crystal & case & theory & remark & isotropic ²⁷Al HFCC [MHz] & b(²⁷Al) = (A$_{∥}$ − A$_{iso}$)/2 [MHz] \\
\hline
w-aluminum nitride & pair made of C on the N site and Hf on the Al site, charge -1, spin 1/2, about Cs symmetry, nucleus: Al with 4 N at 1.85 to 1.90 Å, 3.2 Å from the atom with the most spin, mean of 2 alike & DD-PBE0 on HSE06 geometries & the isotropic part lacks core polarization & 22.2 & 1.13 \\